DFT results

1. Ba-Rh-In compound BaRh2In (space group R-3m), (10-10) surface plane, slab thickness = 4.0 Å: HSE06 (remark: doubtful: it includes the strain energy of another functional's geometry) surface energy 1.0 J/m2